Simulation summary

At the DFT-LDA level, monoclinic ordered Bi$_2$Se$_{2.5}$S$_{0.5}$ in Pm (remark: doubtful: it includes the strain energy of another functional's geometry) shows a ΔH$_{mix}$ relative to Bi$_2$S$_3$ (R$\bar{3}$m) and Bi$_2$Se$_3$ (R$\bar{3}$m) of 6.657 meV/atom.